Ni2Al2O5 [P-3] was studied in r2SCAN+U, where its average volume per atom equals 8.9 A^3/atom.

LaBeSi2 [P-3m1] was studied in r2SCAN, where its average volume per atom equals 19.6 A^3/atom.

Within r2SCAN, Ca2(CN2)Cl2 [C2/m] is found to have an average volume per atom of 18.3 A^3/atom.

LiCu3MnTeO6 [C2] was studied in r2SCAN+U, where its average volume per atom equals 12.2 A^3/atom.